[HSE06 hybrid DFT] 4H-carborundum, P_Si-Hᵢ complex, 4H polytype, charge +1, spin 1/2, on the hexagonal site of Si, about C3v symmetry, nucleus: C with 1 P at 1.77 Å and 3 Si at 1.92 to 1.93 Å, 1.77 Å from the atom with the most spin, mean of 3 alike (remark: this charge is never the stable one): isotropic HFCC for ¹³C = 14.5 MHz, ¹³C anisotropic hyperfine parameter b (A∥ = a + 2b) = 4.96 MHz, ∫(ρ↑ − ρ↓) dV over the atom's Voronoi cell = 0.044 electrons, s-orbital spin population in the atom's PAW sphere = 0.002 electrons, PAW-sphere p spin population of the atom = 0.015 electrons